Computed values

Formula; System; Functional; Remark; C_Q (e²qQ/h) of ⁷¹Ga [MHz]
amorphous phase of In-Ga-Zn-O with 10:1:1 cation stoichiometry; "Ga atom (bonded to 4 O and 1 H; to 4 O without the defect; 1.64 Å from the defect) at an O vacancy holding two H (charge 0; as two H on metals; the missing O was bonded to 2 Ga and 1 Zn; nearest metals Ga at 1.6 Å, Ga at 2.1 Å, Zn at 2.1 Å, Ga at 3.2 Å and In at 3.5 Å)"; HSE06 on r2SCAN geometries; "such values missed their lab check; a learned potential made the glass; includes a lasting rearrangement of the glass"; -11.4